Simulation summary

Within PET-OMat-S (machine-learned potential), Cd2SnCs2Te4 (C2/m, No. 12) is found to have an isotropic shear modulus μ (Hill approximation) of 9.67 GPa, a modulus of elasticity (Hill average) of 24.50 GPa, an isotropic Poisson ratio (VRH) of 0.266, a speed of sound (longitudinal, polycrystalline) of 2.425 km s⁻¹, a polycrystalline shear wave velocity of 1.368 km s⁻¹ and a ΘD (elastic) of 132.5 K.
Al4Ni (R-3m, No. 166) was studied in SevenNet-l3i5 (machine-learned potential), where its softest optical mode frequency at q = 0 (negative if unstable) equals 71.96 1/cm.